Computed values

We ran DD-PBE0 on HSE06 geometries on O on C's site next to a vacancy of C in 4H-SiC [P63mc] (4H polytype, charge +1, spin 1/2, on the hexagonal site of C and the quasi-cubic site of C, about Cs symmetry, nucleus: C with 4 Si at 1.86 to 1.90 Å, 1.89 Å from the atom with the most spin, mean of 2 alike) and found that its isotropic HFCC for ¹³C is 6.46 MHz, its dipolar ¹³C hyperfine coupling constant T (A∥ = a_iso + 2T) is 1.92 MHz and its N↑ − N↓ in the atom's Voronoi cell is 0.018 electrons. We ran DD-PBE0 on HSE06 geometries on Ti_C in diamond (C) (charge -1, spin 1/2, about D2d symmetry, nucleus: C with 4 C at 1.54 to 1.56 Å, 2.95 Å from the atom with the most spin, mean of 8 alike) and found that its isotropic HFCC for ¹³C is 3.25 MHz, its dipolar ¹³C hyperfine coupling constant T (A∥ = a_iso + 2T) is 0.65 MHz and its N↑ − N↓ in the atom's Voronoi cell is 0.004 electrons. When the C_Si–P_Si complex in alpha-quartz SiO₂ [P3₂21] (charge 0, spin 1/2, about C1 symmetry, nucleus: C with 3 O at 1.35 to 1.37 Å, part of the defect and with the most spin) is calculated with DD-PBE0 on HSE06 geometries (remark: this charge is never the stable one), the isotropic HFCC for ¹³C is 505 MHz, the dipolar ¹³C hyperfine coupling constant T (A∥ = a_iso + 2T) is 74.3 MHz and the N↑ − N↓ in the atom's Voronoi cell is 0.680 electrons.